DFT results

| Formula | Symmetry | System | Theory | Remark | E_vac − E_VBM [eV] |
|---|---|---|---|---|---|
| Pb2SO | - | sheet | LAK | - | 4.29 |
| ordered AlSe₀.₅S₀.₅ | #160 | two-dimensional structure, 1-layer | PBE+D3(BJ) | doubtful | 6.01 |
| (001)-oriented Hf1 O4 Sn1 surface | #14 | t_film = 10.8 Å | PBE | - | 6.68 |
| (100)-oriented ordered CdSe₀.₅S₀.₅ surface | #31 | t_film = 6.4 Å | RPBE | - | 5.65 |
| (001)-oriented Ga2 Ge2 O7 surface | #15 | t_film = 13.9 Å | LDA | - | 7.58 |
| CdInAlO4 | R3m | (11-20) surface, 8.4 Å film | WC | - | 5.84 |
| alpha-cristobalite GeO2 | P41212 | (001) surface, 7.2 Å film | LDA | - | 8.23 |
| (001)-oriented Al1 Ga1 In1 N3 surface | #4 | t_film = 4.9 Å | SCAN | - | 6.01 |
| (001)-oriented huebnerite manganese(II) tungstate surface | - | t_film = 5.0 Å | PBE | - | 5.75 |
| (110)-oriented thortveitite-type indium disilicate surface | - | t_film = 5.2 Å | PBE | - | 7.22 |
| CdI2-type hafnium diselenide | - | two-dimensional structure, 2-layer slab | PBE+D3(BJ) | - | 5.45 |
| ordered Sn₀.₅Ge₀.₅S | #26 | two-dimensional structure, 4-layer slab | HSE06@PBE | doubtful | 3.97 |
| (100)-oriented C1 Cs1 N1 S1 surface | #62 | t_film = 4.0 Å | r²SCAN | - | 6.07 |
| (112̄0)-oriented Ba1 Hg1 O2 surface | #166 | t_film = 4.2 Å | PBE | - | 4.66 |
| (112̄0)-oriented ordered In₀.₅Ga₀.₅Sb surface | #156 | t_film = 4.5 Å | HSE06 | - | 5.47 |
| (100)-oriented silver copper sulfide surface | #63 | t_film = 3.9 Å | PBEsol | - | 5.40 |